- wurtzite AlN, Zr$_{\mathrm{Al}}$-N$_{\mathrm{i}}$ associate, charge +1, spin 1/2, about C1 symmetry, nucleus: N with 4 Al at 1.86 to 1.90 Å, 3.73 Å from the atom with the most spin: PBEsol on HSE06 geometries isotropic ¹⁴N hyperfine coupling a 5.42 MHz, axial ¹⁴N hyperfine coupling b (A∥ = a + 2b) 1.83 MHz, quadrupole coupling eQVzz/h of ¹⁴N -0.44 MHz, net spin on the atom (in its Voronoi cell) 0.034 electrons
- h-BN in P63/mmc, Mg on B's site next to O on N's site, at the measured lattice, charge -1, spin 1/2, about Cs symmetry, nucleus: N with 3 B at 1.43 to 1.48 Å, 1.48 Å from the atom with the most spin, mean of 2 alike: HSE06 isotropic ¹⁴N hyperfine coupling a 10.5 MHz, axial ¹⁴N hyperfine coupling b (A∥ = a + 2b) 1.90 MHz, quadrupole coupling eQVzz/h of ¹⁴N -0.52 MHz, field-gradient asymmetry η 0.69, net spin on the atom (in its Voronoi cell) 0.045 electrons, net s spin on the atom (in its PAW sphere) 0.003 electrons
- wurtzite GaN, Mn$_{\mathrm{Ga}}$-Si$_{\mathrm{Ga}}$ associate, charge 0, spin 5/2, about Cs symmetry, nucleus: N with 3 Ga at 1.90 to 1.91 Å and 1 Mn at 2.07 Å, 2.07 Å from the atom with the most spin, mean of 2 alike: DD-PBE0 on HSE06 geometries isotropic ¹⁴N hyperfine coupling a 1.26 MHz, axial ¹⁴N hyperfine coupling b (A∥ = a + 2b) 0.36 MHz, quadrupole coupling eQVzz/h of ¹⁴N -1.51 MHz, net spin on the atom (in its Voronoi cell) 0.071 electrons
- β-Si3N4 in P63/m, Re on Si's site, charge +2, spin 1/2, about Cs symmetry, nucleus: N with 2 Si at 1.78 to 1.80 Å and 1 Re at 1.84 Å, 1.84 Å from the atom with the most spin, mean of 2 alike: DD-PBE0 on HSE06 geometries isotropic ¹⁴N hyperfine coupling a -4.10 MHz, axial ¹⁴N hyperfine coupling b (A∥ = a + 2b) 1.97 MHz, quadrupole coupling eQVzz/h of ¹⁴N 0.70 MHz, net spin on the atom (in its Voronoi cell) 0.018 electrons
- Si2N2O in Cmc21, B on Si's site next to F on O's site, charge -1, spin 1/2, about C1 symmetry, nucleus: N with 3 Si at 1.69 to 1.91 Å, 1.91 Å from the atom with the most spin: r²SCAN on HSE06 geometries (remark: this charge is never the stable one; in a test radical the isotropic part was over 25% off the all-electron value) isotropic ¹⁴N hyperfine coupling a 81.2 MHz, axial ¹⁴N hyperfine coupling b (A∥ = a + 2b) 4.50 MHz
- ordered Hf$_{0.5}$Zr$_{0.5}$O$_2$ in Pc, monoclinic, N$_{\mathrm{O}}$-W$_{\mathrm{Hf}}$ associate, polar orthorhombic phase, Hf and Zr in alternate (001) planes, charge -1, spin 1, on the O site with 2 Hf and 2 Zr at a mean 2.19 Å, about C1 symmetry, nucleus: N with 1 W at 2.05 Å, 2 Zr at 2.09 to 2.18 Å and 1 Hf at 2.19 Å, part of the defect, 2.05 Å from the atom with the most spin: PBEsol on HSE06 geometries isotropic ¹⁴N hyperfine coupling a -1.53 MHz, axial ¹⁴N hyperfine coupling b (A∥ = a + 2b) -0.97 MHz, quadrupole coupling eQVzz/h of ¹⁴N 1.10 MHz, net spin on the atom (in its Voronoi cell) 0.080 electrons
- C-type O$_3$Y$_2$, N$_{\mathrm{O}}$-Vac$_{\mathrm{O}}$ associate, charge +2, spin 1/2, about C1 symmetry, nucleus: N with 4 Y at 2.21 to 2.89 Å, part of the defect and with the most spin: r²SCAN on HSE06 geometries (remark: in a test radical the isotropic part was over 25% off the all-electron value) isotropic ¹⁴N hyperfine coupling a 39.0 MHz, axial ¹⁴N hyperfine coupling b (A∥ = a + 2b) 36.2 MHz
- cubic diamond (C), N$_{\mathrm{C}}$-Vac$_{\mathrm{C}}$ associate, charge 0, spin 1/2, about Cs symmetry, nucleus: N with 3 C at 1.47 to 1.48 Å, part of the defect, 2.74 Å from the atom with the most spin: PBEsol on HSE06 geometries (remark: may be spin-contaminated) isotropic ¹⁴N hyperfine coupling a 3.58 MHz, axial ¹⁴N hyperfine coupling b (A∥ = a + 2b) 1.17 MHz, quadrupole coupling eQVzz/h of ¹⁴N -6.50 MHz, net spin on the atom (in its Voronoi cell) 0.020 electrons
- m-O$_2$Zr, Ga$_{\mathrm{Zr}}$-N$_{\mathrm{O}}$ associate, charge +3, spin 1/2, on the O site with 3 Zr at a mean 2.09 Å, about C1 symmetry, nucleus: N with 2 O at 1.29 to 1.35 Å, 1 Ga at 1.94 Å and 1 Zr at 2.79 Å, part of the defect and with the most spin: DD-PBE0 on HSE06 geometries isotropic ¹⁴N hyperfine coupling a 40.1 MHz, axial ¹⁴N hyperfine coupling b (A∥ = a + 2b) 31.7 MHz, quadrupole coupling eQVzz/h of ¹⁴N 4.45 MHz, net spin on the atom (in its Voronoi cell) 0.527 electrons